DFT results

CH2C(O)CHN(CH2)CH2O/Cu(111) was studied in rev-vdW-DF2, where its shortest bond from adsorbate C to surface Cu equals 2.08 Å, its shortest bond from adsorbate O to surface Cu equals 2.02 Å, its longest C-C bond length within the adsorbate equals 1.46 Å, its longest C-O bond length within the adsorbate equals 1.40 Å and its longest C-N bond length within the adsorbate equals 1.48 Å.